Calculated properties

transition-state theory on rev-vdW-DF2//r2SCAN+rVV10 run on amorphous SiO2 with 4.1 OH per 100 Å² of surface, reaction O-H* + Ru(EtCp)2 → O-Ru(EtCp)* + EtCpH (Ru(EtCp)2 = bis(ethylcyclopentadienyl)ruthenium) at a full inhibitor layer of butylphosphonic acid (bound by BuPO3H2 + OH* → PC4H10O3* + H2O; 3.4 per nm²), 1.45 nm² cell, gas at 10 Pa (remark: not checked against measurements; from a constrained structure, not a true saddle; one patch of a glass that a learned potential made; the final products' energy is unknown; the slab has a lower form; with estimated vibrations) finished: log10(net TOF / s⁻¹) at 150 °C, without competing reactions = -89.0, log10(net TOF / s⁻¹) at 250 °C, without competing reactions = -72.7, log10(net TOF / s⁻¹) at 350 °C, without competing reactions = -61.5
transition-state theory on rev-vdW-DF2//r2SCAN+rVV10 run on bare C54-TiSi2(001), reaction C3H9Si* + H2O → C3H10OSi + H* at a full inhibitor layer of (dimethylamino)trimethylsilane (bound by SiMe3(NMe2) → SiC3H9* + C2H6N*; 1.3 per nm²), 1.57 nm² cell, gas at 10 Pa (remark: r2SCAN+rVV10 missed its lab check on layers' densities and losses; a higher saddle may lie on the way; the slab has a lower form) finished: log10(net TOF / s⁻¹) at 150 °C, without competing reactions = 3.4, log10(net TOF / s⁻¹) at 250 °C, without competing reactions = 2.9, log10(net TOF / s⁻¹) at 350 °C, without competing reactions = 2.5, log10(net TOF / s⁻¹) at 450 °C, without competing reactions = 2.3